First-principles data

Calculations on polar Pca2₁ ZrO2 with cation-site V and anion-site N fractions of 6.25% and 3.12% respectively (no applied stress, random alloy modelled by one Zr30V2O62N2 SQS, single-domain, axis convention: 1 the longest axis, 3 parallel to P on the fluorite-referenced branch) with LDA (remark: not checked against measurements) yield a piezoelectric constant e31 of -2.82 C/m², a piezoelectric constant e32 of -2.72 C/m², a piezoelectric constant e15 of -0.60 C/m² and a piezoelectric constant e24 of 0.59 C/m².
With LDA, we obtain for polar o-HfO2 co-doped on the cation sublattice with Y (6.25%) and V (6.25%) (no applied stress, random alloy modelled by one Hf28Y2V2O64 SQS, single-domain, axis convention: 1 the longest axis, 3 parallel to P on the fluorite-referenced branch) (remark: not checked against measurements) a piezoelectric constant e31 of -2.61 C/m², a piezoelectric constant e32 of -2.08 C/m², a piezoelectric constant e15 of -0.29 C/m² and a piezoelectric constant e24 of 0.54 C/m².
With r²SCAN, we obtain for vacancy-compensated Y-doped Pca2₁ ZrO2, Y on 12.5% of cation sites and vacancies on 3.12% of O sites ((001) layer strained biaxially by -2%, random alloy modelled by a single Zr28Y4O62 SQS, no domain walls, long axis as 1 and polarization direction as 3, fluorite taken as the nonpolar reference) (remark: not checked against measurements; a more distorted form of the stress-free polar phase is lower; linear only in small strains) a piezoelectric constant e31 of 1.54 C/m², a piezoelectric constant e32 of -1.56 C/m², a piezoelectric constant e15 of 0.23 C/m² and a piezoelectric constant e24 of 1.01 C/m².
Calculations on vacancy-compensated Al-doped Pca2₁ Hf0.25Zr0.75O2, Al on 6.25% of cation sites and vacancies on 1.56% of O sites (no applied stress, random alloy modelled by one Zr23Hf7Al2O63 SQS, single-domain, axis convention: 1 the longest axis, 3 parallel to P on the fluorite-referenced branch) with GGA-PBEsol (remark: not checked against measurements) yield a piezoelectric constant e31 of -1.52 C/m², a piezoelectric constant e32 of -1.85 C/m², a piezoelectric constant e15 of -0.29 C/m² and a piezoelectric constant e24 of 1.05 C/m².